Computed values

We ran HISS on the Mg_Zn-N_O associate in IGZO in P2/m (with its cations ordered, on the O site with 2 Ga + 2 Zn neighbours at a mean 2.03 Å, net spin 1 μB at charge +2 and 0 μB at charge +1, in a metastable form at charge +2) (remark: one charge is never the lowest (negative U); the pair isn't bound at some charges; such values missed their lab check) and found that its vertical emission energy if radiative (electron capture at charge +2) is 0.70 eV, its vertical photoionization energy (electron release from charge +1) is 3.95 eV, its vertical emission energy if radiative (hole capture at charge +1) is 0.09 eV and its vertical photoionization energy (hole release from charge +2) is 3.34 eV.
When H₂(ads) on Cl-precovered Rh(211) with an Cl areal density of 5.6 × 10^14 cm⁻² (1.07 nm² cell) is calculated with rev-vdW-DF2, the net Bader charge on the adsorbate is 0.05 e, the work function change on adsorption is -0.04 eV and the highest harmonic wavenumber of the adsorbate is 2626 cm-1.
We ran r²SCAN on an O atom (bonded to 4 In; 2.59 Å from the defect) at an O vacancy holding one H (charge +1; as H on metal; the missing O was bonded to 4 In; nearest metals In at 2.3 Å, In at 2.4 Å, In at 2.5 Å, In at 2.5 Å and In at 3.0 Å) in amorphous In2O3 (remark: not checked against measurements; a learned potential made the glass; without the cell's charged background, about 0.2 eV higher per unit of positive charge; with the core hole its sign may differ) and found that its initial-state O 1s binding-energy shift (relative to its element's mean in the defect-free film) is 0.27 eV and its initial-state O 1s binding-energy shift (relative to the same atom without the defect) is 0.29 eV.
When initially pristine α-MoO₃(010) with HCl adsorbed at 10.8 nm⁻² (1.29 nm² cell) is calculated with r2SCAN+rVV10 (remark: a rebuilt layer, which a real surface needn't reach; from a provisional projection; the slab may be too thin), the mean ICOHP of the intact back bonds to O before the modification (lifted surface Mo bonded to 3 Cl of the added atoms) is -4.88 eV and the mean ICOHP of the intact back bonds to O after the modification (lifted surface Mo bonded to 3 Cl of the added atoms) is -5.16 eV.
We ran PBEsol ΔSCF on r2SCAN+rVV10 geometries on a C atom (bonded to 3 H and Ga, and to Al of the surface; C-Ga 2.10 Å, C-surface Al 2.08 Å) of intact adsorbed GaMe3 on AlN(0001) with 75% F coverage relative to the top-layer Al sites (coverage 1.00 per nm²) (remark: its lab check passed, but had no case like this; the slab has an unscreened polarization field; the slab's own field lowers the top's lines by roughly 0.55 eV against the substrate's; at best metastable, as a reacted form is lower; a bond of the surface opens) and found that its core-level C 1s binding energy (from the vacuum level of the adsorbate-free surface, calibrated to one measured line) is 289.87 eV.
We ran r²SCAN on Zr-doped wurtzite ZnO with Zr on 2.08% of cation sites and charge-compensating vacancies on 2.08% of cation sites (stress-free, one quasi-random Zn46ZrO48 cell, single domain) (remark: not checked against measurements) and found that its elastic constant C11 is 197 GPa, its elastic constant C12 is 122 GPa, its elastic constant C13 is 104 GPa, its elastic constant C33 is 197 GPa and its elastic constant C44 is 38 GPa.
We ran HISS on a Si-centred dangling bond with mixed Si₂Ge back-bonding near SiO₂ on Si-strained Si₀.₅Ge₀.₅(001) (0.8 Å into the Si0.5Ge0.5 from interface 2, total charge 0, reaction: Si-H + H2O → Si-OH + H2) (remark: one path at one site in one model; not checked against measurements) and found that its forward barrier is 1.44 eV, its reverse barrier is 1.54 eV and its reaction energy (final less initial state) is -0.10 eV.
We ran r2SCAN+rVV10 on a surface Si atom (bonded to O and 3 N, and to O of the adsorbate; 2.0 Å below the adsorbate-free surface's top heavy atom) beside intact adsorbed MeCHO on a-Si₂N₂O carrying 1.7 NH₂, 3.4 OH and 3.4 NH groups per square nanometre (coverage 0.85 per nm²) (remark: one small patch, and a learned potential made the glass; the surface is metastable, as it has a lower form; at best metastable, as a reacted form is lower) and found that its bond length Si-O is 1.65 Å, its shortest bond length Si-N is 1.80 Å, its longest bond length Si-N is 2.09 Å and its bond length Si-O (to the adsorbate) is 1.70 Å.